Task: estimate the transition-state theory on HSE06-D3(BJ)//r2SCAN+rVV10 result for the reaction O-Co(C5H5)* + HCOOH → O-Co(O2CH)* + CpH (co-reactant's ligand exchange; following O-H* + CoCp2 → O-Co(C5H5)* + CpH; the grafted Co is bonded to one O and one OH of the surface) on low-cristobalite SiO2(101) with 4.9 single silanol groups per square nanometre (surface supercell of 1.63 nm²) (remark: r2SCAN+rVV10 missed its lab check on barriers; a lower path may exist; a spin crossing wasn't calculated; its electronic state is in doubt; the reference surface isn't in its lowest form).
Answer: lg(r/s⁻¹) per free surface site, gas → TS, 1 Torr, 400 °C 4.5, log₁₀ of the first-order rate constant for reaction from the adsorbed state, in s⁻¹, at 100 °C 9.6, log₁₀ of the first-order rate constant for reaction from the adsorbed state, in s⁻¹, at 200 °C 10.4, log₁₀ of the first-order rate constant for reaction from the adsorbed state, in s⁻¹, at 300 °C 11.0 and log₁₀ of the first-order rate constant for reaction from the adsorbed state, in s⁻¹, at 400 °C 11.4

Task: estimate the PW6B95-D3(BJ)//ωB97X-D3(BJ) result for the ligand exchange Ni(acac)2 + SiCl4 → Ni(acac)Cl + SiCl3OC(CH3)(CHC(CH3)(O)) in the gas phase (acac: acetylacetonate) (remark: not checked against measurements; a ground state's spin is unsure).
Answer: enthalpy of the activated complex at 298 K relative to the separated-reactant asymptote (triplet route, elementary step 1 of 2) 4.9 kJ mol⁻¹

Q: What does r2SCAN+rVV10//rev-vdW-DF2 give for the reaction Co(Me-amd)2(g) + 3/2 chd(g) → Co(s) + 13/2 C2H4(g) + 4 HCN(g) (Me-amd: N,N'-dimethylacetamidinate, chd: 1,3-cyclohexadiene) (remark: this method missed its lab check, putting depositions too far uphill)?
A: The reaction energy from total electronic energies is 8.41 eV, the ΔG at 200 °C with each gas at 1 bar is 1.64 eV, the ΔG at 300 °C with each gas at 1 bar is 0.39 eV and the ΔG at 400 °C with each gas at 1 bar is -0.86 eV.

Q: What does HSE06 on r2SCAN+rVV10 geometries give for wurtzite AlN with 4.17% Sr and 4.17% Zr on the cation sublattice (zero pressure, one Al44Sr2Zr2N48 SQS) (remark: this method missed its lab check)?
A: The computed VBM–CBM gap (counting any defect levels) is 4.47 eV.